First-principles data

*MoO<sub>2</sub>Cl<sub>2</sub> → *MoOCl<sub>2</sub> + *O on Mo(321) predosed with aluminum to 5.4 atoms nm⁻², 1.11 nm² cell
functional: optB88-vdW//rev-vdW-DF2
remark: the same calculation in rev-vdW-DF2 missed its lab check on clean surfaces' barriers
E<sub>a</sub>,app (from the gas-phase reactant): -4.96 eV
E<sub>TS</sub>(covered) − E<sub>TS</sub>(clean), both relative to the gas phase: 0.85 eV